DFT results

r2SCAN with HSE06 band edges + a polaron self-interaction correction predicts that Sn incorporated on the Nb sublattice in B-Nb2O5 [No. 15] (remark: a charge may not be stable; this method missed its lab check on levels) has a ZPL (e⁻ capture at q = 0) of 3.06 eV, a structural relaxation energy after a defect of charge 0 captures an electron of 1.29 eV, an average vibrational quantum for electron capture by a centre of charge 0 of 50 meV, a lower bound on the HR factor for electron capture at charge 0 of 25.5, a classical electron capture barrier ΔEb (initial charge 0) of 0.61 eV and an emission linewidth at room temperature for electron capture by the 0 charge state of 0.69 eV.

DFT-r2SCAN predicts that an O atom (bonded to 4 In; 2.35 Å from the defect) at interstitial H (charge -1; as H on metal; nearest metals In at 1.8 Å, In at 2.0 Å, Ga at 2.8 Å, In at 3.0 Å and Ga at 3.1 Å) in amorphous In-Ga-O with In:Ga = 3:1 (remark: not checked against measurements; a learned potential made the glass; usually not the lowest form at this charge; without the cell's charged background, about 0.2 eV higher per unit of positive charge; with the core hole its sign may differ) has an initial-state O 1s core-level binding energy shift relative to the O average in the defect-free film of -0.19 eV and an initial-state O 1s core-level binding energy shift relative to the same atom in the defect-free structure of -0.11 eV.

DFT-PBEsol predicts that the Sn solute atom at the (111) surface of Cu [No. 225] (unreconstructed vicinal (557), A-type steps, 12.4 Å terraces, Sn substituting for a surface-layer Cu atom at the step foot, one per 7.6 Å of step length) (remark: converged only to about 0.04 eV) has a work-function shift Δφ with respect to the clean surface of 0.03 eV.

DFT-r2SCAN gives cleavage along the (101) plane of WSi2 [No. 139] (C11b phase, cleavage between adjacent Si layers, interlayer spacing 0.98 Å) a broken-bond density of 51.7 per nm² and a constrained (uniaxial-strain) modulus M normal to the plane of 481 GPa.